1. Si₂GeSn [#156]: GFN1-xTB (tight binding) (remark: without LO-TO splitting) highest Γ-point phonon frequency 438 cm⁻¹